Computed values

Measurements on LaNbO4 (monoclinic, C2/c) find a density of 5.906 g/cm³ (powder, X-ray density, XRD unit cell). Calculations on LaNbO4 [I41/a] with DFT (r2SCAN) yield a ρ of 5.79 g/cm³, an E_hull (compound itself excluded from the hull) of -82 meV/atom and an E_coh per atom of 7.03 eV per atom.
Calculations on CuMn2AlO6 [P-1] with r2SCAN+U yield a ρ of 4.55 g/cm³ and an E_hull (compound itself excluded from the hull) of 54 meV/atom.
Calculations on Re7MnB16 [P-6m2] with DFT (r2SCAN) yield a ρ of 11.86 g/cm³, an E_hull (compound itself excluded from the hull) of 18 meV/atom, an E_coh per atom of 6.82 eV per atom and a density of states at the Fermi level of 0.21 per eV per atom.
With revTPSS, we obtain for TiCrIn5 [Cmmm] a ρ of 7.77 g/cm³ and a density of states at the Fermi level of 0.58 per eV per atom.
With DFT (r2SCAN), we obtain for CuAu2Zn [Fm-3m] a ρ of 14.46 g/cm³, an E_hull (compound itself excluded from the hull) of -7 meV/atom, an E_coh per atom of 3.21 eV per atom and a density of states at the Fermi level of 0.26 per eV per atom.
Calculations on BaNiO3 [R32] with r2SCAN+U yield a ρ of 6.27 g/cm³.
Calculations on Ba4Hf3Nb4O15 [P4/mmm] with DFT (r2SCAN) yield a ρ of 7.76 g/cm³, an E_hull (compound itself excluded from the hull) of 0 meV/atom, an E_coh per atom of 6.91 eV per atom and a density of states at the Fermi level of 0.09 per eV per atom.
Calculations on Ni2CoGa [I4/mmm] with DFT (r2SCAN) yield a ρ of 9.11 g/cm³, an E_hull (compound itself excluded from the hull) of 66 meV/atom, an E_coh per atom of 4.40 eV per atom and a density of states at the Fermi level of 0.37 per eV per atom.